BaAu2Ga2 (I4/mmm) / DFT-r2SCAN / lattice parameter a 4.578 Å / lattice constant c 11.07 Å / theoretical density 9.599 g/cm^3 / mean nearest-neighbor separation 2.814 Å / shortest Ga–neighbor distance in the first coordination shell 2.629 Å / maximum distance from Ga to its first-shell neighbors 2.629 Å
cubic double perovskite Sr2AlTaO6 / DFT-r2SCAN / lattice parameter a 7.787 Å / theoretical density 6.741 g/cm^3 / mean nearest-neighbor separation 2.088 Å / shortest O–neighbor distance in the first coordination shell 1.913 Å / maximum distance from O to its first-shell neighbors 1.980 Å [expt.: a = 7.791 Å (double perovskite)]
Lu3 P6 Y1 Zr2 (Amm2, orthorhombic), -1.5% (010) biaxial strain / DFT-r2SCAN / lattice parameter a 5.374 Å / cell length b 5.476 Å / lattice constant c 16.10 Å / theoretical density 6.885 g/cm^3 / mean nearest-neighbor separation 2.655 Å / shortest Lu–neighbor distance in the first coordination shell 2.662 Å
Hf1 La1 Nb1 O6 (P-31c, trigonal), +1% (0001) biaxial strain / DFT-r2SCAN / lattice parameter a 5.447 Å / lattice constant c 10.10 Å / theoretical density 6.478 g/cm^3 / mean nearest-neighbor separation 2.061 Å / shortest Hf–neighbor distance in the first coordination shell 2.085 Å / maximum distance from Hf to its first-shell neighbors 2.085 Å